| formula | symmetry | case | theory | remark | defect formation enthalpy ΔH_f [eV] |
|---|---|---|---|---|---|
| In6ReO12 | R-3 | neutral H interstitial, 38-atom cell, from the pure elements | PBEsol | - | 0.0 |
| TaMo | P4mm | neutral Ta-site vacancy (VTa) (next to 8 Mo), 24-atom cell, Ta-rich | r²SCAN+SOC | doubtful: it includes the strain energy of another functional's geometry | 4.9 |
| Ti2VSi2Ge | Cmmm | neutral vanadium-on-Ge antisite, 36-atom cell, from the pure elements | LDA | doubtful: it includes the strain energy of another functional's geometry | 0.7 |
| Sc4PtAu3 | Pmmm | neutral Au-on-Sc antisite (AuSc) (next to 4 Au, 4 Pt and 6 Sc), 32-atom cell, from the pure elements | PET-OMat-S (machine-learned potential) | - | 0.0 |